Simulation summary

cubic rocksalt (B1) GaN with calcium and niobium substituting 25% and 12.5% of the cations, respectively, 0 GPa, Ga₃₀Ca₁₂Nb₆N₄₈ quasirandom supercell, single configuration; HSE06 on r2SCAN+rVV10 geometries (remark: this method missed its lab check); calculated energy gap (counting any defect levels): 2.75 eV
rock salt Al0.75Sc0.25N with Ca on 2.08% of the cation sites and Si on 2.08% of the cation sites, stress-free, one quasi-random Al34Sc12SiCaN48 cell; r2SCAN (remark: the same calculation in r2SCAN+rVV10 missed its lab check); relative energy with respect to the wurtzite phase: 227.0 meV per formula unit
monoclinic hafnium dioxide (space group P2₁/c), substitutional fluorine on the oxygen site next to substitutional lutetium on the hafnium site (FO–LuHf), at the O site with 3 Hf neighbors (average distance 2.08 Å), spin moment 0 μB in the 0 charge state and 1 μB in the -1 charge state; HSE06 (remark: depends on the cell's size; from an extrapolated curve; such barriers missed their lab check, and real ones can be far lower); height of the crossing point above the initial-state minimum in the configuration coordinate diagram, electron capture at q = 0: 0.18 eV; electron capture barrier from Marcus theory (initial charge state 0): 0.20 eV
SiH(CH₃)₃(ads) → Si(CH₃)₃(ads) + H(ads) on Ru(0001) with 1.3 nm⁻² of preadsorbed hexafluoroacetylacetonate, 1.59 nm² cell, hfac: hexafluoroacetylacetonate; r2SCAN+rVV10//rev-vdW-DF2 (remark: the same calculation in rev-vdW-DF2 missed its lab check on clean surfaces' barriers; an adsorbed state may be short-lived; it may split as it lands; no saddle was found on the path); barrier along the proposed path, relative to the adsorbed reactant: 0.05 eV
zirconium boride (space group P6/mmm), substitutional gold on the boron site (AuB); r2SCAN (remark: not checked against measurements; may not be converged with the cell's size); solution energy of Au relative to bulk Au and bulk B: 4.78 eV
polar o-phase (Pca21) Hf₀.₅Zr₀.₅O₂ (101) film with 12 layers of metal ions and vacuum on both sides, polarization along c, alternating Hf and Zr planes, 1×2 supercell, 1 O²⁻ moved from the negative to the positive surface per 74 Å² cell; r2SCAN on r2SCAN+rVV10 geometries (remark: not checked against measurements; the bare film is only metastable); ΔE per added surface charge pair vs. the bare slab (ΔE < 0 is favorable): -2.220 eV
amorphous-state ZrF₄, reaction Zr(NMe2)* + F* + HNMe2(g) → Zr(NMe2)2* + HF(g) at a top Zr atom (originally bonded to 6 F), 1.39 nm² supercell; HSE06-D3(BJ)//r2SCAN+rVV10 (remark: not checked against measurements; a state may be metastable; one site of one small amorphous model); ΔE_rxn for the ligand-uptake step: 1.05 eV
indium(III) phosphide (space group F-43m), substitutional Si on the P site at the In-core undissociated 60° dislocation, Burgers vector 1/2⟨110⟩, line along ⟨110⟩, glide plane (111), core structure: glide set, with a 5/7 ring and a single period, one defect per 16.7 Å of line; HSE06 on r2SCAN geometries (remark: not checked against measurements; includes the potential of a charged line, which depends on the cell); Fermi level above the bulk VBM at which the defect at the core changes between charge states +1 and -1: 0.34 eV